{"compound": "Ru3OsGa4Al4", "space_group": "C2", "method": "DFT-r2SCAN", "K0 [GPa]": 189}
{"compound": "barium ruthenium oxide (Ba3Ru2O10)", "space_group": "Cm, #8", "method": "DFT-r2SCAN", "K0 [GPa]": 41}
{"compound": "ZrSc2NaO2N2", "space_group": "R-3m, #166", "method": "r2SCAN+rVV10", "K0 [GPa]": 159}
{"compound": "cesium nickel oxide (Cs2NiO4)", "space_group": "Pnma, #62", "method": "r2SCAN+U", "K0 [GPa]": 26}